Calculated properties

Ge3SeS2 in P21/m, interstitial S | HSE06 (remark: further charges may be stable) | (0/2−) defect level above the top of the valence band: 0.80 eV | (0/2−) defect level below the bottom of the conduction band: 0.10 eV
SnPO₃F in P2₁/c, No. 14, F-on-O antisite defect, 4e site (0.24, 0.58, 0.98) | DD-RSH-CAM | (+/−) defect level above the top of the valence band: 3.84 eV | (+/−) defect level below the bottom of the conduction band: 2.04 eV